r2SCAN+U run on Rb2Ti3F14 in P321, No. 150 finished: density = 3.10 g/cm³, energy above competing phases = 21 meV/atom
r²SCAN run on Lu6NiIn2 in Immm, No. 71 finished: volume = 25 Å³ per atom
r²SCAN run on ZrMn2Ge2 in I4/mmm, No. 139 finished: density = 7.35 g/cm³, cohesive energy = 4.40 eV/atom, states at Fermi level = 0.475 per eV per atom
PBE run on RbBaVSe4 in P2_1/m, No. 11 finished: calculated band gap = 1.1 eV